Simulation summary

Task: estimate the SOGGA result for SrLaCu2P2 (space group P-3m1).
Answer: computed energy band gap 0.00 eV

Q: What does DFT-HSE06 give for Al<sub>5</sub>Ga<sub>2</sub>As<sub>7</sub> (space group R3m, rhombohedral)?
A: The computed energy band gap is 1.93 eV.